1. NbS2 in P63/mmc, 2D form, 2 layers: PBE+D3(BJ) mean distance to the closest neighbouring atom 2.465 angstrom, height difference Δz between the highest and lowest atoms 8.938 angstrom, average layer spacing d_avg 5.799 angstrom
2. 3R-WS2 in R3m, substitutional In impurity at the W site (In_{W}), 1 in 16: DFT (PBE) (remark: doubtful: the moment doesn't fit the electron count, so bands are partly filled on this k-mesh) total spin magnetic moment of the cell 0.540 Bohr magnetons, maximum atom-resolved spin moment 0.069 Bohr magnetons
3. HfMoN2 in P-6m2, neutral Mo vacancy (V_{Mo}), 36-atom cell, from the pure elements: revPBE (remark: doubtful: it includes the strain energy of another functional's geometry) energy of formation -1.02 eV
4. TaTi3Si4 in Pmmm, neutral O interstitial (O_{i}), 32-atom cell, from the pure elements: DFT (PBE) energy of formation -0.96 eV
5. Pd5AuAl9 in P31m, far pair: DFT (PBE) DOS within ~0.4 eV of EF 0.226 states/eV per atom, pair binding energy (negative = bound) 0.064 eV
6. IrPtO4 in P-3m1, substitutional Cl impurity at the O site (Cl_{O}) (next to 3 Pt), under -1.6% of biaxial strain in the (0001) plane, 25% Cl: PBE+D3(BJ) (remark: doubtful) ⟨dNN⟩ (dopant site, 3-fold coordination) 2.475 angstrom
7. NbC in Immm: WC DOS within ~0.4 eV of EF 0.359 states/eV per atom
8. RuNiSnSi in Pmn21, (100) face, 5.5 Å film: r2SCAN meta-GGA surface energy per unit area 1.79 J/m2
9. Sr4ZrTiMn2O12 in I4/mmm: DFT (PBEsol) (remark: not the ground state; doubtful: it includes the strain energy of another functional's geometry) E_form -3.03 eV/atom
10. OsRuAl4 in C2/m, neutral antisite Ru on the Os sublattice (Ru_{Os}), 36-atom cell, from the pure elements: LAK (remark: doubtful: it includes the strain energy of another functional's geometry) energy of formation -0.30 eV
11. WSe2, substitutional Mo impurity at the W site (Mo_{W}) in a sheet, 1 in 12: DFT (PBE) ionization potential (IP) 5.09 eV
12. WSSe, neutral Se vacancy (V_{Se}) in a sheet, 36-atom cell: r²SCAN+D3(BJ)-ATM (remark: doubtful) electron affinity (EA) 3.96 eV
13. LiNbO3-type ZnGeO3, (11-20) face, 7.6 Å film: PBE+D3 ionization potential (IP) 7.18 eV
14. NiSi2 in P-3m1, (0001) face, 10.6 Å film: DFT (PBE) (remark: doubtful: it includes the strain energy of another functional's geometry) surface energy per unit area 1.42 J/m2
15. VO2(R), (100) face, 6.8 Å film: DFT (PBEsol) DOS within ~0.2 eV of EF 0.428 states/eV per atom, degree of spin polarisation around EF 74.49 %, maximum atom-resolved spin moment 1.126 Bohr magnetons
16. γ-Fe, (110) face, 7.4 Å film: DFT (PBE) mean distance to the closest neighbouring atom 2.451 angstrom, geometric slab thickness excluding atomic radii 6.254 angstrom, shortest interatomic distance 2.434 angstrom